Computed values

the MnAlB (010) surface (C2/m, no. 12) (7.3 Å film) was studied in DFT (LDA), where its net magnetic moment equals 0.45 μB/atom.
Mg5In6Al (Immm, no. 71) was studied in PET-OMAD-S (machine-learned potential) (remark: without LO-TO splitting), where its highest zone-center phonon frequency equals 201 cm-1.
Ca2LaGa6 (P6/mmm, no. 191) was studied in DFT-PBEsol, where its elastic constant C33 equals 63.08 GPa, its elastic constant C44 equals 39.55 GPa, its Poisson's ratio (Hill average) equals 0.218, its longitudinal speed of sound in a polycrystal equals 4.611 km/s, its transverse speed of sound in a polycrystal equals 2.769 km/s and its elastic Debye temperature equals 322.8 K.
the In2Ge (110) surface (Fm-3m, no. 225) (11.9 Å film) was studied in DFT-PBEsol, where its surface energy equals 0.49 J/m2.